Simulation summary

r2SCAN + T-matrix and Boltzmann transport predicts that Mo on B's site in cubic BAs [F-43m] (charge -1, no free-carrier scattering, 1e20 defects/cm³) (remark: this method missed its lab check on dopants that give free carriers) has an average rate of phonon scattering by defects at 1.5 THz of 0.80 ns⁻¹, an average rate of phonon scattering by defects at 2 THz of 3.6 ns⁻¹, an average rate of phonon scattering by defects at 3 THz of 200 ns⁻¹, an average rate of phonon scattering by defects at 4 THz of 96 ns⁻¹, an average rate of phonon scattering by defects at 6 THz of 80 ns⁻¹ and an average rate of phonon scattering by defects at 8 THz of 43 ns⁻¹.
HSE06 (partly with r2SCAN force constants) + T-matrix and Boltzmann transport gives an iron atom occupying a germanium lattice site in zinc-blende Ge$_{0.5}$Si$_{0.5}$ (ordered model, neutral, 1e20 defects/cm³) (remark: the same calculation in r2SCAN missed its lab check; from a small supercell, whose images affect the defect strongly; the real, disordered material conducts heat much less well) an average rate of phonon scattering by defects at 0.5 THz of 0.012 ns⁻¹, an average rate of phonon scattering by defects at 1 THz of 0.19 ns⁻¹, an average rate of phonon scattering by defects at 1.5 THz of 1.0 ns⁻¹, an average rate of phonon scattering by defects at 2 THz of 3.8 ns⁻¹, an average rate of phonon scattering by defects at 3 THz of 26 ns⁻¹ and an average rate of phonon scattering by defects at 4 THz of 29 ns⁻¹.
PBEsol (partly with r2SCAN force constants) + T-matrix and Boltzmann transport predicts that a gold atom occupying a carbon lattice site in 3C-silicon carbide [F$\bar{4}$3m] (charge +3, no free-carrier scattering, 1e20 defects/cm³) (remark: the same calculation in r2SCAN missed its lab check on dopants that give free carriers; the defect's scattering is probably a little low; from a small supercell, whose images affect the defect strongly) has an average rate of phonon scattering by defects at 2 THz of 170 ns⁻¹, an average rate of phonon scattering by defects at 3 THz of 37 ns⁻¹, an average rate of phonon scattering by defects at 4 THz of 21 ns⁻¹, an average rate of phonon scattering by defects at 6 THz of 41 ns⁻¹, an average rate of phonon scattering by defects at 8 THz of 130 ns⁻¹ and an average rate of phonon scattering by defects at 12 THz of 140 ns⁻¹.
HSE06 (partly with r2SCAN force constants) + T-matrix and Boltzmann transport gives a germanium atom occupying an aluminum lattice site in aluminum arsenide (charge +1, no free-carrier scattering, 1e20 defects/cm³) (remark: the same calculation in r2SCAN missed its lab check on dopants that give free carriers; the defect's scattering is probably a little low) an average rate of phonon scattering by defects at 0.5 THz of 0.0070 ns⁻¹, an average rate of phonon scattering by defects at 1 THz of 0.13 ns⁻¹, an average rate of phonon scattering by defects at 1.5 THz of 0.81 ns⁻¹, an average rate of phonon scattering by defects at 2 THz of 3.8 ns⁻¹, an average rate of phonon scattering by defects at 3 THz of 26 ns⁻¹ and an average rate of phonon scattering by defects at 4 THz of 16 ns⁻¹.